Task: estimate the r²SCAN+rVV10 on rescaled r²SCAN geometries result for interstitial S ($\mathrm{S_{i}}$) in TaSi$_2$ (tantalum silicide) [P6$_2$22] (kick-out configuration with S on the Si site, in equilibrium with 1 bar S$_2$, provided no compound precipitates) (remark: not checked against measurements).
Answer: log10 of the equilibrium concentration of dissolved S in atoms per host atom at 100 °C -65.5, log10 of the equilibrium concentration of dissolved S in atoms per host atom at 400 °C -38.4 and log10 of the equilibrium concentration of dissolved S in atoms per host atom at 800 °C -25.8